tetragonal Co5Mn4 (space group I4/mmm); PBEsol+DMFT; largest lasting moment of a d shell in the paramagnet: 3.412 μB; largest instantaneous moment of a d shell: 3.603 μB
orthorhombic Zn5Ag (space group Cmmm), -1.5% [010] uniaxial strain; r²SCAN; lattice constant a: 3.892 Å; lattice constant b: 11.64 Å; lattice constant c: 3.853 Å; density: 8.271 g/cm³; mean distance to the nearest neighbour: 2.692 Å; shortest distance from Zn to its first shell of neighbours: 2.669 Å
WIr4 (space group I4/m), on the lattice of WPt4; EV93; density of states within about 0.2 eV of the Fermi level: 0.888 states/eV per atom
chalcopyrite zinc germanium phosphide (space group I-42d), -1.5% equibiaxial strain in (110); GGA-PBEsol (remark: doubtful); mean electron effective mass: 0.38 m_e
rhombohedral TaAu3S3Te (space group R3m); GGA-PBEsol; elastic constant C13: 27.59 GPa; elastic constant C33: 48.58 GPa; elastic constant C44: 24.01 GPa; Poisson's ratio (Hill average): 0.276; longitudinal speed of sound in a polycrystal: 2.859 km/s; transverse speed of sound in a polycrystal: 1.590 km/s
orthorhombic TaCs3O4 (space group Imm2); r²SCAN; mean electron effective mass: 0.52 m_e
Pt2CoNiAl4 (space group P4mm); r²SCAN; density: 9.872 g/cm³; mean distance to the nearest neighbour: 2.542 Å; lattice constant a: 2.845 Å; lattice constant c: 12.80 Å; mean distance from the Pt site to its 14 nearest neighbours: 2.821 Å
monoclinic V2UO6 (space group C2/m); r²SCAN; net magnetic moment: 0.44 μB/atom